Computed values

Q: What does r²SCAN give for Hf3Cu2Al3 in Cmcm, orthorhombic?
A: The L* (CIELAB colour) is 75, the CIELAB a* (+ red, − green) is 0.00, the CIELAB b* is 12 and the chroma in the CIE L*a*b* colour space is 12.